[SevenNet-0 (machine-learned potential)] TiMnFe4 (space group F-43m, #216): modulus of rigidity (Hill average) = 54.62 GPa, polycrystalline Young's modulus (Hill) = 139.8 GPa, single-crystal elastic constant C11 = 161.1 GPa, single-crystal elastic constant C12 = 77.76 GPa, single-crystal elastic constant C44 = 65.45 GPa, Hill-averaged Poisson ratio = 0.279
[SevenNet-0 (machine-learned potential)] EuMgAl3 (space group I-4m2, #119): modulus of rigidity (Hill average) = 15.90 GPa, polycrystalline Young's modulus (Hill) = 42.87 GPa, single-crystal elastic constant C11 = 56.09 GPa, single-crystal elastic constant C12 = 37.81 GPa, single-crystal elastic constant C13 = 41.22 GPa, single-crystal elastic constant C33 = 79.03 GPa
[PBEsol] LiCd2InTe4 (space group I-42m, #121): modulus of rigidity (Hill average) = 11.98 GPa, polycrystalline Young's modulus (Hill) = 32.00 GPa, single-crystal elastic constant C11 = 41.57 GPa, single-crystal elastic constant C12 = 26.71 GPa, single-crystal elastic constant C13 = 27.77 GPa
[PET-MAD-S 1.6+D3(BJ) (machine-learned potential)] ordered Cd0.25Hg0.75Se (space group R3m, #160): modulus of rigidity (Hill average) = 12.24 GPa, polycrystalline Young's modulus (Hill) = 33.89 GPa, single-crystal elastic constant C11 = 70.77 GPa, single-crystal elastic constant C12 = 40.94 GPa, single-crystal elastic constant C13 = 35.84 GPa, single-crystal elastic constant C33 = 74.30 GPa
[AM05] Rb3TcH6 (space group Fm-3m, #225): modulus of rigidity (Hill average) = 13.29 GPa, polycrystalline Young's modulus (Hill) = 33.14 GPa, single-crystal elastic constant C11 = 45.70 GPa, single-crystal elastic constant C12 = 9.90 GPa, single-crystal elastic constant C44 = 10.87 GPa, Hill-averaged Poisson ratio = 0.247
[r2SCAN] AlB6As7 (space group R3, #146): modulus of rigidity (Hill average) = 109.6 GPa, polycrystalline Young's modulus (Hill) = 255.1 GPa, single-crystal elastic constant C11 = 281.4 GPa, single-crystal elastic constant C12 = 52.48 GPa, single-crystal elastic constant C13 = 42.55 GPa
[MACE-MPA-0 (machine-learned potential)] AlTa3C4 (space group C2/m): modulus of rigidity (Hill average) = 166.5 GPa, polycrystalline Young's modulus (Hill) = 426.6 GPa, Hill-averaged Poisson ratio = 0.281, longitudinal wave velocity of the polycrystalline aggregate = 6.829 km/s, transverse acoustic velocity v_T in polycrystalline form = 3.768 km/s, elastic Debye temperature θ_D = 563.2 K
[SevenNet-0 (machine-learned potential)] Fe5B2 (space group Cmmm): modulus of rigidity (Hill average) = 83.96 GPa, polycrystalline Young's modulus (Hill) = 225.6 GPa, Hill-averaged Poisson ratio = 0.343, longitudinal wave velocity of the polycrystalline aggregate = 6.946 km/s, transverse acoustic velocity v_T in polycrystalline form = 3.394 km/s, elastic Debye temperature θ_D = 530.6 K
[PET-MAD-S 1.6 (machine-learned potential)] V2SiAs2S2 (space group P-6m2, #187): modulus of rigidity (Hill average) = 38.29 GPa, polycrystalline Young's modulus (Hill) = 101.3 GPa, single-crystal elastic constant C11 = 147.3 GPa, single-crystal elastic constant C12 = 103.5 GPa, single-crystal elastic constant C13 = 48.64 GPa, single-crystal elastic constant C33 = 165.7 GPa
[PET-OMat-S (machine-learned potential)] MgErCu2 (space group Fm-3m, #225) (remark: not the ground state): modulus of rigidity (Hill average) = 21.83 GPa, polycrystalline Young's modulus (Hill) = 59.35 GPa, single-crystal elastic constant C11 = 96.19 GPa, single-crystal elastic constant C12 = 57.37 GPa, single-crystal elastic constant C44 = 23.62 GPa, Hill-averaged Poisson ratio = 0.359
[PET-OMat-S (machine-learned potential)] Ni4BSi (space group P4/mmm, #123): modulus of rigidity (Hill average) = 61.22 GPa, polycrystalline Young's modulus (Hill) = 166.2 GPa, single-crystal elastic constant C11 = 268.4 GPa, single-crystal elastic constant C12 = 167.2 GPa, single-crystal elastic constant C13 = 144.0 GPa, single-crystal elastic constant C33 = 295.6 GPa
[MACE-MPA-0 (machine-learned potential)] FeCo5Li2 (space group I4/mmm, #139): modulus of rigidity (Hill average) = 40.77 GPa, polycrystalline Young's modulus (Hill) = 106.5 GPa, single-crystal elastic constant C11 = 199.8 GPa, single-crystal elastic constant C12 = 17.50 GPa, single-crystal elastic constant C13 = 76.55 GPa, single-crystal elastic constant C33 = 99.37 GPa
[PET-OMat-S (machine-learned potential)] NiZr4N5 (space group I4/m, #87): modulus of rigidity (Hill average) = 94.68 GPa, polycrystalline Young's modulus (Hill) = 248.9 GPa, single-crystal elastic constant C11 = 322.0 GPa, single-crystal elastic constant C12 = 191.4 GPa, single-crystal elastic constant C13 = 139.9 GPa, single-crystal elastic constant C33 = 428.7 GPa
[MACE-MPA-0 (machine-learned potential)] MgPt8 (space group I4/mmm, #139): modulus of rigidity (Hill average) = 70.64 GPa, polycrystalline Young's modulus (Hill) = 191.5 GPa, single-crystal elastic constant C11 = 327.6 GPa, single-crystal elastic constant C12 = 151.6 GPa, single-crystal elastic constant C13 = 188.0 GPa, single-crystal elastic constant C33 = 277.6 GPa
[SevenNet-l3i5 (machine-learned potential)] CaPt3Si2 (space group P6/mmm, #191): modulus of rigidity (Hill average) = 43.51 GPa, polycrystalline Young's modulus (Hill) = 118.9 GPa, single-crystal elastic constant C11 = 185.5 GPa, single-crystal elastic constant C12 = 102.4 GPa, single-crystal elastic constant C13 = 127.8 GPa, single-crystal elastic constant C33 = 299.1 GPa
[SevenNet-0 (machine-learned potential)] Hg4ZnSe2Te3 (space group R3m, #160): modulus of rigidity (Hill average) = 8.61 GPa, polycrystalline Young's modulus (Hill) = 23.95 GPa, single-crystal elastic constant C11 = 46.56 GPa, single-crystal elastic constant C12 = 29.14 GPa, single-crystal elastic constant C13 = 29.29 GPa, single-crystal elastic constant C33 = 61.52 GPa